Calculated properties

Y2Ir3AuSi4 (No. 115) by r2SCAN => resistivity times mean free path along worst axis 55.8 ×10⁻¹⁶ Ω m²
Y3Pd3In2Sn (Amm2) by r2SCAN => resistivity times mean free path along worst axis 35.2 ×10⁻¹⁶ Ω m²
KAu5 (No. 191) by r2SCAN => resistivity times mean free path along worst axis 21.5 ×10⁻¹⁶ Ω m²
Y3Fe2Si3 (Cmcm) by r2SCAN => resistivity times mean free path along worst axis 164 ×10⁻¹⁶ Ω m²
SbTe2 (No. 64) by r²SCAN+rVV10 => resistivity times mean free path along worst axis 41.2 ×10⁻¹⁶ Ω m²
Ca2ScHfP4 (No. 10) by r2SCAN => resistivity times mean free path along worst axis 49.7 ×10⁻¹⁶ Ω m²
YFeSn3 (Amm2) by r2SCAN => resistivity times mean free path along worst axis 36.6 ×10⁻¹⁶ Ω m²
La2RhPdGe4 (No. 38) by r2SCAN => resistivity times mean free path along worst axis 43.0 ×10⁻¹⁶ Ω m²